Calculated properties

With HSE06, we obtain for a (0 0 1)-oriented surface of FeMn<sub>2</sub>O<sub>6</sub>W [P1] (outermost layer Mn, subsurface 3 O, from the bulk band edges) an electron affinity (EA) of 4.0 eV. Calculations on a (20-21)-oriented surface of Co<sub>3</sub>Ga<sub>2</sub>La [P6/mmm] (outermost layer 2 Co, subsurface Co) with r2SCAN yield a work function φ of 3.6 eV. With r2SCAN+rVV10 with HSE06 band edges, we obtain for interstitial P in Sr2ZnP2 [Cmc21] (in the growth that favours it most) (remark: further charges may be stable) a midgap formation energy of 1.30 eV. Calculations on a (1 0 1)-oriented surface of Ni<sub>2</sub>O<sub>4</sub>Zn [I4<sub>1</sub>/a] (outermost layer a half layer of Ni, subsurface Zn) with r2SCAN yield an out-of-plane displacement of outer nickel atoms (positive away from the slab centre) of -0.04 angstrom. With r2SCAN+rVV10 with HSE06 band edges, we obtain for antisite Sb on the Sn sublattice in MgSb<sub>2</sub>Sn [I-42d] (in the growth that favours it most) a midgap formation energy of 0.81 eV. Calculations on Mg-site Li in MgO<sub>5</sub>Sn<sub>2</sub> [Cmcm] with r2SCAN with HSE06 band edges (remark: further charges may be stable) yield an acceptor ionization energy (0/-1) of 1.61 eV and a (0/-1) level's depth below the conduction band minimum of 1.99 eV. Calculations on the Zn-vacancy pair (Zn<sub>Ga</sub>–V<sub>O</sub>) in IGZO (InGaZnO<sub>4</sub>) [P2/m] (an ordered alloy) with r2SCAN yield a metastable acceptor ionization energy (0/-1) of 1.86 eV. Calculations on a (0 0 1)-oriented surface of La<sub>6</sub>S<sub>2</sub>Se<sub>3</sub>Si [C2/m] (outermost layer a half layer of S, subsurface La, Se, La and Si) with r2SCAN+rVV10 yield a work function φ of 3.0 eV. Calculations on F on Se's site in Sc2Se3 [C2/m] (site 4i at 0.26 0 0.75, in the growth that favours it most) with r2SCAN with HSE06 band edges yield a midgap formation energy of 0.35 eV. With r2SCAN, we obtain for a (1 0 2)-oriented surface of BeN<sub>4</sub>Si<sub>2</sub>Zn [I-4] (outermost layer N, subsurface ZnBeSi<sub>2</sub>N<sub>3</sub>, from the bulk band edges) an IP of 6.7 eV. With r2SCAN, we obtain for a (10-11)-oriented surface of Mg<sub>3</sub>Sn [P6<sub>3</sub>/mmc] (outermost layer 2 Mg, subsurface MgSn) a surface formation energy of 0.6 J m-2. With HSE06, we obtain for interstitial O in alpha-magnesium pyrovanadate [P2<sub>1</sub>/c] a (+2/0) level relative to the valence band maximum of 1.80 eV, a (+2/0) level's depth below the conduction band minimum of 2.99 eV, a (0/-2) level relative to the valence band maximum of 3.30 eV and a (0/-2) level's depth below the conduction band minimum of 1.49 eV.